DFT results

DFT (PBEsol) run on BaSrAl₄Ge₄ (space group Cmmm, #65) finished: lattice parameter a = 6.000 Å, unit cell dimension b = 12.29 Å, lattice parameter c = 5.981 Å, crystallographic density D_x = 4.694 g/cm^3, average nearest-neighbor distance = 2.756 Å, minimum first-shell distance around Ge = 2.602 Å
MACE-MPA-0 (machine-learned potential) run on CaMgSb (space group I4/mmm, #139) finished: average volume per atom = 27.6 A^3/atom
DFT (PBEsol) run on Cs₄RbCuSb₂ (space group R3̄m, #166) finished: directionally averaged hole effective mass (harmonic mean) = 0.846 m_e
DFT (r2SCAN) run on AlPO4 (space group P6422), +2% biaxial strain in the (0001) plane finished: lattice strain perpendicular to the (0001) planes = -2.585 %
MACE-MPA-0 (machine-learned potential) run on CaNi₄Ga₃ (space group R3̄m, #166) finished: C44 = 32.92 GPa, Poisson's ratio (Voigt–Reuss–Hill average) = 0.339, aggregate compressional wave velocity V_P = 4.513 km/s, transverse wave speed c_T in a polycrystalline solid = 2.229 km/s, Debye temperature Θ_D from the average sound velocity = 299.9 K
hybrid DFT (HSE06) run on MgCd₆S₇ (space group R3m, #160) finished: average volume per atom = 25.1 A^3/atom
DFT (r2SCAN) run on La₃YLu₂O₉ (space group P3m1, #156), -3% biaxial strain in (101̄0), no Poisson relaxation (remark: doubtful) finished: directionally averaged hole effective mass (harmonic mean) = 3.592 m_e
mBEEF run on PuNi₅ (space group P6/mmm, #191), (0001) biaxial strain, ε = +1% finished: total magnetic moment per atom = 0.99 μB per atom
HSE06+D3 run on Hf₂ZrSn₂Se₁₀ (space group P3̄m1, #164), (0001) biaxial strain, ε = +2% finished: average volume per atom = 26.9 A^3/atom
DFT (r2SCAN) run on Mg₃WN₄ (space group C2/m, #12), +1% biaxial strain in (001), no Poisson relaxation finished: directionally averaged hole effective mass (harmonic mean) = 0.837 m_e, elastic strain energy = 1.511 meV atom⁻¹, average in-plane stress (tensile positive) = 2.267 GPa
DFT (r2SCAN) run on Ti₃Ni₄Ge₂Si₂ (space group Immm, #71) finished: longest Si bond length in the first coordination shell = 2.298 Å
DFT-LDA run on Sc₃TiSn₂N₂ (space group P3m1, #156), (0001) biaxial strain, ε = +1.6% finished: average DOS within approximately ±0.2 eV of the Fermi level = 0.430 states/eV per atom
HSE06+D3(BJ) run on In2Ga2S3Se (space group R3m) finished: calculated bandgap energy = 1.76 eV
DFT (r2SCAN) run on HfPd₂Cu (space group P4/mmm, #123) finished: crystallographic density D_x = 12.29 g/cm^3, average nearest-neighbor distance = 2.778 Å, lattice parameter a = 3.986 Å, lattice parameter c = 3.870 Å, average Pd-site bond length (12 nearest neighbors) = 2.791 Å
vdW-DF-cx run on bromoform (CHBr₃) (space group P6₃, #173), 4 GPa (remark: doubtful) finished: directionally averaged hole effective mass (harmonic mean) = 0.953 m_e
SevenNet-l3i5 (machine-learned potential) run on SrAgO₂ (space group P4/mmm, #123) finished: average volume per atom = 15.5 A^3/atom
rVV10 run on PtNi₃O₆ (space group R3, #146) (remark: not the ground state) finished: average volume per atom = 10.1 A^3/atom
MACE-MPA-0 (machine-learned potential) run on MnBi₂FeO₆ (space group R3̄, #148) (remark: without LO-TO splitting) finished: highest phonon wavenumber at q = 0 (without LO–TO splitting) = 528 cm⁻¹
hybrid DFT (HSE06) run on Cu₂HgSiSe₂Te₂ (space group Aem2, #39) (remark: doubtful: it includes the strain energy of another functional's geometry) finished: ΔE_f = -0.29 eV/atom
r²SCAN+SOC run on Ti₂V₄MoWGe₄ (space group Cm, #8) (remark: doubtful: it includes the strain energy of another functional's geometry) finished: ΔE_f = -0.12 eV/atom
SOGGA11 run on Ti₂NbMo₅ (space group I4/mmm, #139) finished: average DOS within approximately ±0.4 eV of the Fermi level = 0.993 states/eV per atom
DFT (PBEsol) run on Cd3Zn5S6Te2 (space group P3m1) (remark: doubtful: the gap is so narrow that the bands may be inverted) finished: directionally averaged hole effective mass (harmonic mean) = 0.266 m_e
DFT (r2SCAN) run on NiSn₄ (space group P3₁21, #152), cell parameters taken from IrSn₄ finished: average nearest-neighbor distance = 2.754 Å, average Ni-site bond length (8 nearest neighbors) = 2.760 Å
DFT-LDA run on Cr₃Ge (space group Fm3̄m, #225), (111) biaxial strain, ε = +0.5% (remark: doubtful) finished: average volume per atom = 11.5 A^3/atom